Simulation summary

[DFT (r2SCAN)] garnet Li₃Lu₃O₁₂Te₂ (110) surface: E_surf = 1.32 J/m²
[r2SCAN+rVV10] Ca₄CoHf₅O₂₈TaTi₅ (space group P1, triclinic): G-modulus = 97 GPa, elastic modulus = 247 GPa